Simulation summary

Task: estimate the HSE06-D3(BJ)//r²SCAN+rVV10 result for the reaction O-B(OiPr)2* + H2O → O-B(OH)(OiPr)* + iPrOH (co-reactant's ligand exchange; following O-H* + B(OiPr)3 → O-B(OiPr)2* + iPrOH; the grafted B is bonded to one O of the surface) on α-cristobalite SiO₂(101) slab with 4.9 single Si–OH groups per square nanometer of surface (A_cell = 1.63 nm²) (remark: not checked against measurements).
Answer: adsorption energy E_ads of the reactant (negative = exothermic) -0.62 eV, E(separated products) − E(separated reactants) 0.49 eV, E_rxn at the preferred site among those considered (non-interacting reactants to non-interacting products) 0.16 eV, reaction energy from isolated reactants to adsorbed products (before desorption) -0.38 eV and energy required to desorb the gaseous product 0.87 eV

Q: What does HSE06-D3(BJ)//r²SCAN+rVV10 give for the reaction WF6 → WF5* + F* (dissociative adsorption) on bare Ge(100), with buckled dimers (p(2×2)) (1.28 nm² cell) (remark: not checked against measurements)?
A: The E_ads before reaction (negative = bound) is -0.59 eV, the energy of reaction, from isolated reactants to product is -0.75 eV and the energy of reaction from isolated reactants to product, at the best site identified is -0.97 eV.